Zn₆TeS₂Se₃ (100) surface (space group C2), 6.0 Å thick film; RPBE (remark: doubtful: it includes the strain energy of another functional's geometry); γ_surf 0.4 J/m^2
rock-salt HfN (001) surface, 6.8 Å thick film; r2SCAN; γ_surf 1.6 J/m^2
SnSrSe₂ (112̄0) surface (space group R3̄m), 6.6 Å thick film; PBEsol (remark: doubtful: it includes the strain energy of another functional's geometry); γ_surf 0.7 J/m^2
Zn₄CdSTe₄ (100) surface (space group Imm2), 6.5 Å thick film; PBE; γ_surf 0.3 J/m^2
Cs₂S₃ (100) surface (space group Cmc2₁), 7.8 Å thick film; PBE; γ_surf 0.1 J/m^2
NiTiSi₂ (100) surface (space group Pmn2₁), 3.8 Å thick film; PBEsol (remark: doubtful: it includes the strain energy of another functional's geometry); γ_surf 1.8 J/m^2
GeSiO₄ (100) surface (space group P2₁), 4.3 Å thick film; r2SCAN; γ_surf 0.6 J/m^2
beta-tin-type InSb (space group I-4m2), (100) surface, 5.8 Å film; PBEsol; γ_surf 0.3 J/m^2
PdCoFe (110) surface (space group I4mm), 5.8 Å thick film; PBEsol; γ_surf 2.2 J/m^2
4H-Ag (space group P63/mmc), (0001) surface, 11.7 Å film; PBEsol; γ_surf 1.0 J/m^2 [experimental value: Ag (Fm-3m): mean surface energy 1.1 J/m² (solid-vapour, at the melting point)]
In3AsSb2 (space group P-3m1), (10-10) surface, 10.6 Å film; MACE-MPA-0 (machine-learned potential); γ_surf 0.4 J/m^2
VTa₂C₃ (110) surface (space group I4/mmm), 6.6 Å thick film; LDA (remark: doubtful: it includes the strain energy of another functional's geometry); γ_surf 2.0 J/m^2
L10 AlTi (110) surface, 10.0 Å thick film; r2SCAN (remark: doubtful: it includes the strain energy of another functional's geometry); γ_surf 1.8 J/m^2
GaInPSb (112̄0) surface (space group P3m1), 4.2 Å thick film; PET-MAD-S 1.6 (machine-learned potential); γ_surf 0.3 J/m^2
ZrMg (112̄0) surface (space group R3̄m), 10.6 Å thick film; r²SCAN+rVV10 (remark: doubtful: it includes the strain energy of another functional's geometry); γ_surf 1.6 J/m^2
Ni₂BaP₂ (101) surface (space group I4/mmm), 11.3 Å thick film; WC (remark: doubtful: it includes the strain energy of another functional's geometry); γ_surf 1.1 J/m^2